Calculated properties

1. Pb2HfTiO6 in R3m: PBEsol formation enthalpy -2.5 eV per atom
2. Ti4FeBSi in Cmc2_1, orthorhombic: PBE formation enthalpy -0.4 eV per atom
3. Mn2AsCl in P4mm, tetragonal: TPSS (remark: doubtful: it includes the strain energy of another functional's geometry) formation enthalpy -0.2 eV per atom
4. Cs2AgGaCl6 in Fm-3m, cubic: PBEsol formation enthalpy -1.4 eV per atom
5. Al4C2Ge in R3m, rhombohedral: rev-vdW-DF2 formation enthalpy 0.1 eV per atom
6. Sr6N2BiSb in Fm-3m: PBE formation enthalpy -0.9 eV per atom
7. CuNi in P4/nmm: PBEsol (remark: doubtful: it includes the strain energy of another functional's geometry) formation enthalpy 0.0 eV per atom
8. W2Ta2Se3Te5 in P3m1, trigonal: PET-OMat-S (machine-learned potential) (remark: doubtful: it includes the strain energy of another functional's geometry) formation enthalpy -0.4 eV per atom
9. LaTiO3 in P3m1, trigonal: PBEsol formation enthalpy -3.0 eV per atom
10. HfTi3Si8 in C222, orthorhombic: PBEsol (remark: doubtful: it includes the strain energy of another functional's geometry) formation enthalpy -0.6 eV per atom
11. MgCdZn2O4 in P3m1, trigonal: r2SCAN formation enthalpy -1.8 eV per atom
12. Hf4Zr2CS5 in Cm, monoclinic: rSCAN (remark: doubtful: it includes the strain energy of another functional's geometry) formation enthalpy -1.5 eV per atom
13. Cd2SSe in P3m1: PBE formation enthalpy -0.6 eV per atom
14. Pb2GaVO6 in P4/mmm, tetragonal: PBEsol formation enthalpy -1.8 eV per atom
15. CuZr in Cmcm, orthorhombic: r2SCAN formation enthalpy -0.1 eV per atom
16. InBNP in P3m1, trigonal: SevenNet-0 (machine-learned potential) formation enthalpy -0.2 eV per atom
17. Mg2BiSb3O12 in Cmm2, orthorhombic: PBEsol formation enthalpy -1.7 eV per atom
18. InB2Sb3 in P-6m2, hexagonal: PET-OMAD-S (machine-learned potential) (remark: doubtful: it includes the strain energy of another functional's geometry) formation enthalpy 0.6 eV per atom
19. ZrWN in P4/nmm, tetragonal: PET-OMAD-S (machine-learned potential) formation enthalpy -0.3 eV per atom
20. In3AlO6 in R3: PBEsol (remark: doubtful: it includes the strain energy of another functional's geometry) formation enthalpy -1.9 eV per atom
21. SnP2 in Pa-3, cubic: PBEsol formation enthalpy 0.0 eV per atom
22. Hf2ZrTiO8 in P-42m, tetragonal: AM05 (remark: doubtful: it includes the strain energy of another functional's geometry) formation enthalpy -3.4 eV per atom
23. CaLaSn2O6 in R32: SevenNet-l3i5 (machine-learned potential) formation enthalpy -2.3 eV per atom
24. Ge3ZrTi2O9 in P4/mmm: r2SCAN formation enthalpy -2.1 eV per atom
25. KBiTi2O6 in I-42m, tetragonal: PBE formation enthalpy -2.3 eV per atom
26. BaPbHf2O6 in I-42m: PBE formation enthalpy -3.0 eV per atom
27. NaHSO4 in P21/c: r2SCAN formation enthalpy -1.7 eV per atom; vs experiment: NaHSO4 (P-1): formation enthalpy = -1125.5 kJ/mol (298 K)
28. TiPt2Al3 in P-3m1, trigonal: PBE formation enthalpy -0.6 eV per atom
29. Ni2CuSn in F-43m: MACE-MPA-0 (machine-learned potential) formation enthalpy 0.0 eV per atom
30. W3Mo2CrN6 in C2/m, monoclinic: MACE-MPA-0 (machine-learned potential) formation enthalpy -0.3 eV per atom
31. CsNaF2 in R-3m, rhombohedral: LDA formation enthalpy -2.8 eV per atom
32. InAu3Se2 in Pmma, orthorhombic: r2SCAN+D3(BJ) (remark: doubtful: it includes the strain energy of another functional's geometry) formation enthalpy 0.0 eV per atom